formula  space group  case  method  remark  result  experiment
Mg₂InBi  P4/mmm  -  LDA (VWN)  -  near-Fermi-level density of states (DOS, window half-width ≈ 0.4 eV) 0.378 states/eV per atom  -
SrAuAl3  I4mm  -  rSCAN  doubtful: it includes the strain energy of another functional's geometry  formation energy from the elements -0.55 eV/atom  -
LaMgAg₂In₂  P3̄m1  lattice parameters set to SrMgAg₂In₂ values  PBEsol  -  ab-plane electron-phonon resistivity at room temperature 34.87 uOhm cm; phonon contribution to the c-axis resistivity at room temperature 53.56 uOhm cm; λep 0.692; electronic mean free path at room temperature 4.049 nm  -
Ba3LaO4  C2/m  -  vdW-DF2  -  calculated Eg 0.00 eV  -
SrSn₅Te₆  C2/m  -  HSE06  -  calculated Eg 0.65 eV  -
Hf₂Se₄BrCl₃  P1  -  RS-DDH  -  calculated Eg 2.64 eV  -
InAlPSb  Pmm2  at 0.5 GPa  HSE06  -  calculated lowest direct bandgap 0.897 eV  -
spinel nickel orthogermanate  -  -2% isotropic strain within the (001) plane  PBEsol0  -  lowest zone-center optical phonon frequency (negative if imaginary) 170.6 cm^-1  -
Ta3Pd  Pm-3n  -  LAK  -  near-Fermi-level density of states (DOS, window half-width ≈ 0.2 eV) 0.985 states/eV per atom  -
CaMgZnAl  F-43m  at 3 GPa  HSE06  -  calculated Eg 0.00 eV  -
CsKO₂Cl  Cm  -  PBEsol  -  lowest zone-center optical phonon frequency (negative if imaginary) 53.41 cm^-1  -
Fr₂KYI₆  Fm3̄m  -  LDA+SOC  without LO-TO splitting  highest-frequency Γ mode without LO–TO splitting 182 cm^-1  -
4H-ZnS  P63mc  +2.4% uniaxial strain along [11-20]  HSE06  -  calculated lowest direct bandgap 3.337 eV  unstrained ZnS (4H, P63mc): band gap 3.85 eV
Hf₂PdSi₂  Immm  -  HISS  -  near-Fermi-level density of states (DOS, window half-width ≈ 0.4 eV) 0.379 states/eV per atom  -
Ba2Cu2STeSe  Cm  +2% biaxial strain in the (001) plane, other dimensions held  PBEsol  -  calculated lowest direct bandgap 0.910 eV  -
Cs₂AuAs  Cmcm  under an applied pressure of 4 GPa  r²SCAN  -  calculated Eg 0.83 eV  -